Formula  Space group  Case  Method  Remark  Result
β-Si$_{3}$N$_{4}$(0001) surface with 6.0 NH$_{2}$/nm² and 6.0 NH/nm²  -  reaction Si-N-H* + AlCl3 → Si-N-AlCl2* + HCl (next cycle's ligand exchange; following N-H* + SiCl4 → N-SiCl3* + HCl and then N-SiCl3* + NH3 → N-SiCl2(NH2)* + HCl and then N-SiCl2(NH2)* + NH3 → N-SiCl(NH2)2* + HCl and then N-SiCl(NH2)2* + NH3 → N-Si(NH2)3* + HCl; the grafted Si is bonded to one NH of the surface), simulation cell of area 1.50 nm²  r²SCAN+rVV10  -  zero-point vibrational energy (ZPVE) correction to the barrier from the adsorbed state -0.08 eV; change in zero-point energy from the separated reactants to the transition state -0.01 eV; change in zero-point energy upon adsorption, before any reaction 0.07 eV; vibrational zero-point energy of the separated products relative to the separated reactants -0.13 eV
GaN(10$\bar{1}$0) with one NH$_{2}$ on each top Ga and one H on each top N, after adsorption of 8.1 HF per nm²  -  cell area 0.99 nm²  r²SCAN+rVV10  -  mean Bader charge on the unmodified surface, lifted N bonded to 1 added H -1.31 e; mean q$_{Bader}$(N) after modification, lifted surface N bonded to 1 added H atoms -1.13 e
α-cristobalite SiO2(101) with 4.9 single silanols per nm²  -  reaction O-SiHCl2* + O → O-SiCl2* + OH (hydrogen abstraction by a radical; following O-H* + SiHCl3 → O-SiHCl2* + HCl; the grafted Si is bonded to one O of the surface), 1.63 nm² cell  rev-vdW-DF2//r²SCAN+rVV10  not checked against measurements  energy of reaction ΔE$_{r}$ at the most favourable site studied (reactants and products both separated) -0.73 eV
titanium silicon carbide  #194  $\mathrm{Zn_{i}}$  PBEsol on r²SCAN geometries  not checked against measurements  solution energy of Zn relative to bulk Zn 1.28 eV
Ga on Si's site near the interface of Si3N4 on the polar faces of Al0.25Ga0.75N  -  1.9 Å into the amorphous Si3N4 from interface 1, the metal face, (0001), of Al0.25Ga0.75N against Si3N4, at a site bonded to 4 N  HSE06  one site in one model; the defect moves or rebonds away from this site; this method missed its lab check  isotropic N-14 hyperfine coupling constant of the atom with the largest spin density, charge state 0 35.0 MHz
SnS-type Janus monolayer PbGeSe$_{2}$ having Ge–Se atoms on the top face and Pb–Se atoms on the bottom face  -  paraelectric reference structure, lattice constants of the ferroelectric phase  LDA  not checked against measurements  ΔE vs. the polar structure 82.32 meV per 4-atom cell
Ru(0001) with 0.25 ML of O in hcp hollows, (2×2)  -  band of the rock of CH2 bonded to C and two Ru (one mode per cell) at the reacting site after the step ZnEt2 → ZnEt* + Et*, simulation cell of 1.0 nm²  rev-vdW-DF2  such values missed their lab check in r2SCAN+rVV10; the product may have lower forms  ω$_{harm}$ 511 cm^-1
a 5-layer stack of H-MoTe2 in AbA CaC BcB CaC AbA stacking  -  sites lettered from the bottom, anions in capitals  HSE06-D3(BJ) on r²SCAN+rVV10 geometries  not checked against measurements  electrostatic potential of the top vacuum region relative to the bottom one 0.0 mV; out-of-plane 2D polarisation (positive upwards) 0.000 pC/m
vapor-phase elimination of atomic H from SeH(NiPr$_{2}$) to give Se(NiPr$_{2}$)  -  -  B2GP-PLYP-D3(BJ)//ωB97X-D3(BJ)  not checked against measurements  bond dissociation energy at 0 K 2.47 eV
gas-phase reaction GaH$_{2}$F + H$_{2}$ → GaH$_{3}$ + HF  -  -  transition-state theory with Eckart tunneling on CCSD(T)//ωB97X-D3(BJ)  the same calculation in ωB97M-V missed its lab check on rates; its basis overbinds saddles with such heavy atoms, so the barrier is probably too low  decadic logarithm of the reaction rate constant in cm³ per molecule per second at 100 °C in the high-pressure limit -26.8; decadic logarithm of the reaction rate constant in cm³ per molecule per second at 200 °C in the high-pressure limit -23.7; decadic logarithm of the reaction rate constant in cm³ per molecule per second at 300 °C in the high-pressure limit -21.6; decadic logarithm of the reaction rate constant in cm³ per molecule per second at 400 °C in the high-pressure limit -20.1
Ge4Se3S  P-1  P on S's site, an ordered alloy, with the pure elements as reservoirs  rev-vdW-DF2 with HSE06 band edges  not checked against measurements  midgap formation energy 0.95 eV; favored charge state for the Fermi level at the gap center -1 e
third intermediate in the aqueous cleavage of the Si-N bond of SiF3-N(CH3)SiH3 (a cluster model of SiCN) by acid hydrolysis with H3O⁺  -  3 further explicit waters, etchant at 1 mol/L, associative path; at this point: adduct  B3LYP-D4/C-PCM  -  Si–N distance to the leaving group 1.954 angstrom; Si–O bond distance (new bond) 1.663 angstrom; entering group–reaction centre–leaving group bond angle 89 degrees